First-principles data

PBEsol run on LaScTa2O8 (C222) (remark: doubtful: the cell and its end members may not have kept one structure) finished: mixing energy relative to ScTaO4 and LaTaO4 in the I-4m2 structure = 11.45 meV atom⁻¹